We ran r²SCAN on monoclinic Sc₂Pt₂In₃Al (Cm, monoclinic) and found that its CIE L* is 77, its CIELAB red-green coordinate a* is 2, its color parameter b* is 2 and its chroma C* is 3.
We ran r²SCAN on cubic Fe₂NbSn (Fm3̄m, cubic) and found that its CIE L* is 75, its CIELAB red-green coordinate a* is 4, its color parameter b* is -5 and its chroma C* is 7.
We ran r²SCAN on tetragonal Y₂Pd₃AuSn₄ (P4̄m2, tetragonal) and found that its CIE L* is 75, its CIELAB red-green coordinate a* is 1, its color parameter b* is 4 and its chroma C* is 4.
When CoSnGe (F-43m) is calculated with r²SCAN, the CIE L* is 80, the CIELAB red-green coordinate a* is -10, the color parameter b* is 14 and the chroma C* is 17.
We ran r²SCAN on ullmannite NiSbS and found that its CIE L* is 72, its CIELAB red-green coordinate a* is 4, its color parameter b* is -6 and its chroma C* is 8.
When tetragonal Hf₄NiAs (I422, tetragonal) is calculated with r²SCAN, the CIE L* is 75, the CIELAB red-green coordinate a* is 3, the color parameter b* is 2 and the chroma C* is 3.
We ran r²SCAN on orthorhombic TaW₃ (Cmcm, orthorhombic) and found that its CIE L* is 78, its CIELAB red-green coordinate a* is 3, its color parameter b* is 2 and its chroma C* is 4.
We ran r²SCAN on tetragonal Mg₂Rh₄In₂B (I4/mmm, tetragonal) and found that its CIE L* is 75, its CIELAB red-green coordinate a* is -1, its color parameter b* is 5 and its chroma C* is 5.
We ran r²SCAN on La3Zr2TaN6 (C2/m) and found that its CIE L* is 66, its CIELAB red-green coordinate a* is 32, its color parameter b* is 37 and its chroma C* is 49.
When monoclinic Cu₄AuAl (C2/m, monoclinic) is calculated with r²SCAN, the CIE L* is 84, the CIELAB red-green coordinate a* is 8, the color parameter b* is 13 and the chroma C* is 15.
When tetragonal Zn₂SnTe₄ (P4̄2m, tetragonal) is calculated with r²SCAN+rVV10, the CIE L* is 63, the CIELAB red-green coordinate a* is 1, the color parameter b* is -5 and the chroma C* is 5.
When rhombohedral CaRh₃Ge₇ (R3̄c, rhombohedral) is calculated with r²SCAN, the CIE L* is 77, the CIELAB red-green coordinate a* is 1, the color parameter b* is -1 and the chroma C* is 1.
When hexagonal Sc₄CuAuC₂ (P6̄m2, hexagonal) is calculated with r²SCAN, the CIE L* is 77, the CIELAB red-green coordinate a* is -1, the color parameter b* is -3 and the chroma C* is 3.
When orthorhombic BaRu₂Ge₂ (Fddd, orthorhombic) is calculated with r²SCAN, the CIE L* is 75, the CIELAB red-green coordinate a* is -6, the color parameter b* is 6 and the chroma C* is 8.
We ran r²SCAN on Sc2MgGa2 (P4/mbm) and found that its CIE L* is 78, its CIELAB red-green coordinate a* is 1, its color parameter b* is 6 and its chroma C* is 7.
We ran r²SCAN on orthorhombic WFeCo (Imma, orthorhombic) and found that its CIE L* is 80, its CIELAB red-green coordinate a* is -1, its color parameter b* is 1 and its chroma C* is 2.
When monoclinic Hf₂Ga₂Al₃ (C2/m, monoclinic) is calculated with r²SCAN, the CIE L* is 77, the CIELAB red-green coordinate a* is 0.00, the color parameter b* is -2 and the chroma C* is 2.
We ran r²SCAN on TbRu2CP (Cmcm) and found that its CIE L* is 75, its CIELAB red-green coordinate a* is 0.00, its color parameter b* is 0.00 and its chroma C* is 0.00.
When rhombohedral BaYSe₂ (R3̄m, rhombohedral) is calculated with r²SCAN+rVV10, the CIE L* is 26, the CIELAB red-green coordinate a* is 13, the color parameter b* is -19 and the chroma C* is 23.
When hexagonal Ti₄GeC₂Bi (P6̄m2, hexagonal) is calculated with r²SCAN, the CIE L* is 76, the CIELAB red-green coordinate a* is 1, the color parameter b* is 6 and the chroma C* is 6.
We ran r²SCAN on BaRu₄As₁₂ skutterudite and found that its CIE L* is 74, its CIELAB red-green coordinate a* is -3, its color parameter b* is -3 and its chroma C* is 4.
When monoclinic CsNa₃Hg (P2₁/m, monoclinic) is calculated with r²SCAN, the CIE L* is 89, the CIELAB red-green coordinate a* is -1, the color parameter b* is -1 and the chroma C* is 1.
When rhombohedral Sr₂Pd₆BP (R3̄m, rhombohedral) is calculated with r²SCAN, the CIE L* is 76, the CIELAB red-green coordinate a* is 0.00, the color parameter b* is 11 and the chroma C* is 11.
When monoclinic Ca₂YScSe₄ (P2/m, monoclinic) is calculated with r²SCAN, the CIE L* is 35, the CIELAB red-green coordinate a* is 21, the color parameter b* is -5 and the chroma C* is 22.
We ran r²SCAN on tetragonal Ba₂Pd₃CuGa₄ (P4̄m2, tetragonal) and found that its CIE L* is 87, its CIELAB red-green coordinate a* is -7, its color parameter b* is 13 and its chroma C* is 15.
We ran r²SCAN on cubic TiCoPdAl (F4̄3m, cubic) and found that its CIE L* is 75, its CIELAB red-green coordinate a* is 2, its color parameter b* is 0.00 and its chroma C* is 2.
We ran r²SCAN on VW3Mo8 (Immm) and found that its CIE L* is 80, its CIELAB red-green coordinate a* is 2, its color parameter b* is -1 and its chroma C* is 2.
We ran r²SCAN on monoclinic Ag₄SF₃ (P2/c, monoclinic) and found that its CIE L* is 47, its CIELAB red-green coordinate a* is 0.00, its color parameter b* is -2 and its chroma C* is 2.
We ran r²SCAN on hexagonal BaNiAl₉ (P6₃/mmc, hexagonal) and found that its CIE L* is 86, its CIELAB red-green coordinate a* is -1, its color parameter b* is -2 and its chroma C* is 2.
When orthorhombic Y₃Ir₂Pd (Cmmm, orthorhombic) is calculated with r²SCAN, the CIE L* is 76, the CIELAB red-green coordinate a* is 6, the color parameter b* is 14 and the chroma C* is 15.
We ran r²SCAN on orthorhombic BaSrCuGeSi₂ (Fmmm, orthorhombic) and found that its CIE L* is 71, its CIELAB red-green coordinate a* is -4, its color parameter b* is 1 and its chroma C* is 4.
We ran r²SCAN on orthorhombic Sc₄GaSnN (Cmcm, orthorhombic) and found that its CIE L* is 72, its CIELAB red-green coordinate a* is 1, its color parameter b* is 2 and its chroma C* is 3.